Nb₄InZnC₂ in P6̄m2, No. 187; WC; DOS within ~0.2 eV of EF 0.391 states/eV per atom